Computed values

compound & space group & case & expt. & theory & work function [eV] \\
\hline
Nb8Rh & R-3 & (0001) surface & - & DFT (r2SCAN) & 3.6 \\
ErPdTl (30$\bar{3}$2) surface & P$\bar{6}$2m & - & - & DFT (r2SCAN) & 3.7 \\
PdAg6 & R-3m & (0001) surface & - & DFT-PBEsol & 4.2 \\
Y3GeSe2 & Immm & (105) surface & - & r2SCAN+rVV10 & 3.0 \\
InN$_{3}$Zr$_{4}$ (10$\bar{1}$0) surface & P6$_{3}$/mmc & - & - & DFT (r2SCAN) & 3.1 \\
NbSn (2 1 0) surface & Pnma & - & - & DFT (r2SCAN) & 4.4 \\
NdGaTe2 & Cmcm & (131) surface & - & r2SCAN+rVV10 & 3.5 \\
CuHgTe$_{2}$ (1 1 0) surface & I$\bar{4}$2d & - & - & r2SCAN+rVV10 & 5.4 \\
La$_{3}$Sn$_{4}$ (0 1 0) surface & Cmcm & - & - & DFT (r2SCAN) & 3.2 \\
GeLaSn (0 2 1) surface & Cmcm & - & - & DFT (r2SCAN) & 3.6 \\
Sc2TiN & Immm & (001) surface & - & r2SCAN+rVV10 & 3.2 \\
ThSi2-type yttrium disilicide (1 0 7) surface & I4$_{1}$/amd & - & YSi2 (phase not stated): work function = 3.48 eV (thermionic emission) & r2SCAN+rVV10 & 3.9 \\
Bi$_{3}$Pb$_{5}$ (1 0 3) surface & I4/mcm & - & - & r2SCAN+rVV10 & 4.0 \\
Ti2Al & I4/mcm & (332) surface & - & DFT (r2SCAN) & 3.7 \\
C$_{3}$Ti$_{2}$V (10$\bar{1}$2) surface & P$\bar{3}$m1 & - & - & DFT (r2SCAN) & 4.2 \\
FeTe$_{3}$V (1 0 0) surface & P2$_{1}$/m & - & - & r2SCAN+rVV10 & 4.9 \\